DFT results

hcp Ba by PET-OMAD-S (machine-learned potential) -> total energy with respect to the body-centered cubic phase -0.65 meV/atom
face-centered cubic Mo by optB88-vdW (remark: doubtful: it includes the strain energy of another functional's geometry) -> total energy with respect to the body-centered cubic phase 420.0 meV/atom
hexagonal close-packed Cu by MEAM (force field) -> total energy with respect to the body-centered cubic phase -73.94 meV/atom
Zr (Fm-3m) by SCAN (remark: doubtful: it includes the strain energy of another functional's geometry) -> total energy with respect to the body-centered cubic phase -47.88 meV/atom
hcp Cr (P63/mmc) by WC (remark: doubtful: it includes the strain energy of another functional's geometry) -> total energy with respect to the body-centered cubic phase 424.0 meV/atom
fcc Nb by LDA (remark: doubtful: it includes the strain energy of another functional's geometry) -> total energy with respect to the body-centered cubic phase 365.3 meV/atom
fcc Ni by LDA (remark: doubtful: it includes the strain energy of another functional's geometry) -> total energy with respect to the body-centered cubic phase -110.9 meV/atom
Ag (R-3m) by PBE+D3(BJ) (remark: doubtful: it includes the strain energy of another functional's geometry) -> total energy with respect to the body-centered cubic phase -31.18 meV/atom